First-principles data

[PBEsol on r²SCAN+rVV10 geometries] TiO2 (anatase, 16 f.u.) with Ti partially replaced by 1 La and 1 P, lowest arrangement found, stress-free, space group P1, the ideal anatase cell's axes a ≤ b (remark: not checked against measurements): site-averaged aa component of the P Born effective charge tensor = 3.80 e, site-averaged b-axis Born effective charge of phosphorus = 4.61 e, ⟨Z*cc⟩ of P = 4.67 e, site-averaged aa component of the O Born effective charge tensor = -3.11 e, site-averaged b-axis Born effective charge of oxygen = -2.82 e, ⟨Z*cc⟩ of O = -2.60 e